Crystal	Symmetry	Case	Functional	Remark	Result	experimental value
Zr<sub>6</sub>Co<sub>16</sub>Ge<sub>7</sub>	Fm-3m, No. 225	-	PBE	-	formation energy -0.5 eV per atom	-
Mg2Zn3O5	I-4m2	+1.5% uniaxial strain along [001], other dimensions held	PBEsol	doubtful: the differences between the cells may be largely numerical noise or rounding	hole mass (harmonic mean over directions) 0.851 m_e	-
InAl<sub>2</sub>N<sub>3</sub>	Immm, No. 71	-	HSE06@PBE	-	calculated smallest direct gap 3.656 eV	-
ordered ZrSe<sub>0.5</sub>Te<sub>1.5</sub>	P3m1, No. 156	-	rev-vdW-DF2	-	lattice constant a 3.853 Å; lattice constant c 13.57 Å; density 6.129 g/cm³; mean distance to the nearest neighbour 2.850 Å; shortest distance from Zr to its first shell of neighbours 2.711 Å; longest distance from Zr to its first shell of neighbours 2.952 Å	-
hafnium(IV) silicate (HfSiO<sub>4</sub>)	Cmmm, No. 65	+2.4% biaxial strain in the (001) plane	PET-MAD-S 1.6 (machine-learned potential)	-	lowest optical phonon at the zone centre (negative if imaginary) 168.6 cm⁻¹	-
WMoS<sub>2</sub>Se<sub>2</sub>	Pm, No. 6	-	GFN1-xTB (tight binding)	-	hole mass (harmonic mean over directions) 0.977 m_e; shear modulus (Hill average) 33.94 GPa; Young's modulus (Hill average) 84.20 GPa; Poisson's ratio (Hill average) 0.240	-
AuCoAs	P-62m, No. 189	-	PBEsol	-	net magnetic moment 0.3 μB per atom	-
ScInSe<sub>3</sub>	I-4m2, No. 119	-1.5% biaxial strain in the (001) plane	PBEsol	-	energy relative to the unstrained cell 4.188 meV/atom; mean in-plane stress, positive in tension -1.749 GPa	-
BaSrNi<sub>4</sub>O<sub>8</sub>	Pmmn, No. 59	-	PBE+U	-	net magnetic moment 0.3 μB per atom	-
rock-salt germanium(II) selenide	-	-1.5% biaxial strain in the (001) plane	PBEsol	-	energy relative to the unstrained cell 6.306 meV/atom; mean in-plane stress, positive in tension -3.201 GPa	-
Rh<sub>2</sub>Sn	Pnma, No. 62	-1% uniaxial strain along [010]	r²SCAN	-	density of states within about 0.4 eV of the Fermi level 0.675 states/eV per atom; energy relative to the unstrained cell 0.328 meV/atom; uniaxial stress, positive in tension -0.979 GPa	-
TiCr<sub>4</sub>C<sub>5</sub>	R-3m, No. 166	-	rev-vdW-DF2	-	density of states within about 0.2 eV of the Fermi level 0.808 states/eV per atom; spin polarisation near the Fermi level 40.13 %; largest spin moment on one atom 1.349 μB	-
ordered ZnS<sub>0.375</sub>Se<sub>0.625</sub>	R3m, No. 160	-	r²SCAN	-	volume 22 Å³ per atom	-
Mo3WS8	Imm2	-	PBE+D3(BJ)	-	longest distance from Mo to its first shell of neighbours 2.406 Å	-
Pb2Sn4S3Se3	P2/m	+0.8% biaxial strain in the (001) plane	MACE-MPA-0 (machine-learned potential)	-	volume 27 Å³ per atom	-
Sb<sub>2</sub>AsPS<sub>8</sub>	-	two-dimensional structure	PBEsol	-	electron affinity 4.8 eV	-
ordered Ga<sub>0.8</sub>Al<sub>0.2</sub>N	R3m, No. 160	+3.38% shear strain between [1-100] and [0001]	PBEsol	-	mean electron effective mass 0.19 electron masses	-
Cu<sub>2</sub>Cd<sub>3</sub>P<sub>10</sub>	R3m, No. 160	+1% uniaxial strain along [1-100], other dimensions held	PBE	doubtful	mean electron effective mass 0.23 electron masses	-
BiNb<sub>2</sub>SbS<sub>4</sub>	P-3m1, No. 164	+1% biaxial strain in the (0001) plane	PBE	-	volume 22 Å³ per atom	-
copper(I) chromite (CuCrO<sub>2</sub>)	C2/m, No. 12	-	HSE06	-	calculated band gap 3.3 eV	CuCrO2 (R-3m): band gap = 3.2 eV
MoSi2-type Au2Al	I4/mmm	-3% uniaxial strain along [001]	PET-OMat-S (machine-learned potential)	-	lowest optical phonon at the zone centre (negative if imaginary) 83.78 cm⁻¹	-
Sc3GaN4	R-3m	on the lattice of Sc3InN4	HSEsol	-	calculated smallest direct gap 2.704 eV	-
tungsten mononitride (WN)	P6<sub>3</sub>mc, No. 186	-	PBEsol	-	lattice constant a 2.889 Å; lattice constant c 6.416 Å; density 14.17 g/cm³; mean distance to the nearest neighbour 1.991 Å	WN (hexagonal, P-6m2): density = 15940 kg/m³, or 15.94 g/cm³
MoSeTe	-	sheet	PBE	doubtful	mean electron effective mass 0.65 electron masses	-